Simulation summary

Sr4IrAg3 in R-3m
functional: GGA-PBEsol
lowest q = 0 optical phonon frequency ν_opt (minus sign if imaginary): 46.09 cm^-1

SrIn2O4 in Ama2, +0.75% biaxial strain in the (001) plane
functional: r2SCAN-L
me*: 0.32 m_0

Mn2IrCo2PdAl2 in Imma
functional: optPBE-vdW
average DOS within approximately ±0.4 eV of the Fermi level: 0.443 states/eV per atom
spin polarization near the Fermi level: 40.49 %
highest spin magnetic moment among all atomic sites: 3.245 Bohr magnetons

NaLi3PtO4 in Cm, 58% unlike-species pairs, Cm ordering
functional: r²SCAN
average volume per atom: 11.3 Å³ per atom

IrPt5 in C2/m, pressurized to 8 GPa
functional: HSE
calculated band gap Eg: 0.00 eV

TaSe5 in Cmcm, +1% biaxial strain in the (100) plane
functional: rVV10
average volume per atom: 26.1 Å³ per atom

3R-CuCNS, -3% biaxial (10-10) strain at constant perpendicular cell length
functional: PET-OMat-S (machine-learned potential)
E_strained − E_unstrained: 17.23 meV atom⁻¹
average in-plane stress (tensile positive): -5.634 GPa

SnSe, isolated sheet, in-plane εxx = εyy = +1.5%
functional: DFT-LDA
remark: without LO-TO splitting
highest-frequency Γ mode without LO–TO splitting: 205 cm^-1

NaBaTiBiO6 in F-43m
functional: GW (G0W0 from PBE)
calculated direct band gap: 2.467 eV

TiGeO4 in I41/amd, in the ZrGeO4 lattice
functional: rigid-ion Morse (force field)
elastic constant C44: 61.45 GPa
Poisson's ratio (Hill): 0.288
longitudinal sound velocity vl (polycrystalline): 7.474 km s⁻¹
isotropic aggregate VS: 4.078 km s⁻¹
ΘD (elastic): 594.6 K

Na6CrS4 in P63mc
functional: GGA-PBEsol
average volume per atom: 21.4 Å³ per atom

ordered SnSe1.25Te0.75 in P3m1
functional: vdW-DF2
average DOS within approximately ±0.4 eV of the Fermi level: 0.507 states/eV per atom

Li4LuSc3Te8 in C2/m
functional: HSE
me*: 0.39 m_0

HfNi2Zn in P4/mmm
functional: r²SCAN
elastic constant C13: 129.4 GPa
elastic constant C33: 241.7 GPa
elastic constant C44: 56.95 GPa
Poisson's ratio (Hill): 0.344
longitudinal sound velocity vl (polycrystalline): 4.617 km s⁻¹
isotropic aggregate VS: 2.254 km s⁻¹

Si2C3 in R3m, pressurized to 6 GPa
functional: r2SCAN+rVV10
remark: doubtful: the cells may differ in a second way, such as a distortion that only some of them made, so their differences needn't come from the stated change
average DOS within approximately ±0.2 eV of the Fermi level: 0.052 states/eV per atom

Cs3WO8 in I-42m
functional: TM
remark: doubtful: it includes the strain energy of another functional's geometry
formation energy per atom: -1.24 eV per atom